DFT results

| Formula | Space group | System | Method | Remark | Result |
|---|---|---|---|---|---|
| WSeTe | - | 2D form, parallel-stacked bilayer, Se on top of W | DFT (LDA) | doubtful | ionization energy 4.42 eV |
| BiNa6P | P-6m2 | superlattice with a 3 + 3 repeat | DFT-PBEsol | - | heat of formation -0.33 eV per atom |
| wurtzite aluminium phosphide | P6_3mc | - | DFT-PBEsol | - | electron effective mass m* 0.32 m0 |
| CoZrHfP | Pm | superlattice with a 1 + 1 repeat | DFT-PBE | - | heat of formation -0.95 eV per atom |